Simulation summary

Task: estimate the AM05 result for Bi1 F1 K2 O3 (I4mm) (lattice fixed to that of K2NbO3F).
Answer: computed electronic band gap 0.17 eV